DFT results

- V_O with added N near the a-HfO$_2$/a-In$_3$GaZn$_2$O$_8$ interface, 0.5 Å into the amorphous In3GaZn2O8 from interface 2: HSE (remark: one site in one model; the defect moves or rebonds away from this site; a lower structure may be missing; not checked against measurements) binding energy of N relative to a free N atom (positive if bound), Fermi level at the VBM of amorphous In$_3$GaZn$_2$O$_8$ 6.44 eV, binding energy of N relative to a free N atom (positive if bound), Fermi level at midgap of amorphous In$_3$GaZn$_2$O$_8$ 3.04 eV
- V_O with added N near the a-ZrO$_2$/a-Al$_2$O$_3$ interface, 0.1 Å into the amorphous Al2O3 from interface 1: r²SCAN (remark: one site in one model; the defect moves or rebonds away from this site; not checked against measurements) N binding energy at fixed charge state q = +1 (free-atom reference, positive = bound) 3.79 eV